Calculated properties

## protolytic elimination of HF from HfH₂F₂ + H₂ to form HfH₃F in the gas phase
collision-limit rate theory on ωB97M-V//ωB97X-D3(BJ) results
remark: this method missed its lab check on rates; no saddle was found, and the real rate may be far lower
log10 of an upper bound on the rate constant in cm³ molecule⁻¹ s⁻¹ (100 °C, high-pressure limit): -40.7
log10 of an upper bound on the rate constant in cm³ molecule⁻¹ s⁻¹ (200 °C, high-pressure limit): -33.8
log10 of an upper bound on the rate constant in cm³ molecule⁻¹ s⁻¹ (300 °C, high-pressure limit): -29.4
log10 of an upper bound on the rate constant in cm³ molecule⁻¹ s⁻¹ (400 °C, high-pressure limit): -26.2